DFT results

LiBaB3S6 (space group Cc), +3% (001) biaxial strain, out-of-plane dimension fixed by PBE => average nearest-neighbor distance ⟨dNN⟩ 2.006 Å, shortest B–neighbor distance in the first coordination shell 1.788 Å, first-shell B bond distance (max.) 1.841 Å
WC (space group Cmcm), at the lattice parameters of WB by PBEsol => average nearest-neighbor distance ⟨dNN⟩ 2.042 Å, average nearest-neighbor distance at the 2-coordinate C site 2.124 Å